- an adlayer of MoCp on Mo/Si-terminated tetragonal MoSi2(110), 1.61 nm² cell: r²SCAN+rVV10//rev-vdW-DF2 (remark: not checked against measurements) E_form per adsorbate (mean, 0.6 nm⁻², reference states Mo(s), CH4(g), H2(g)) 5.67 eV, E_form per adsorbate (mean, 1.9 nm⁻², reference states Mo(s), CH4(g), H2(g)) 5.30 eV, E_form per adsorbate (mean, 2.5 nm⁻², reference states Mo(s), CH4(g), H2(g)) 5.46 eV, E_form per adsorbate (mean, 3.7 nm⁻², reference states Mo(s), CH4(g), H2(g)) 5.61 eV, E_form per adsorbate (mean, 4.3 nm⁻², reference states Mo(s), CH4(g), H2(g)) 5.72 eV